DFT results

DFT (r2SCAN) gives NaEuO(SO$_{4}$) (Cmme) a theoretical density of 4.45 g/cc, an energy relative to competing phases of 109 meV per atom, a cohesive energy E$_{c}$ of 4.75 eV per atom and a D(E$_{F}$) of 0.12 per eV per atom.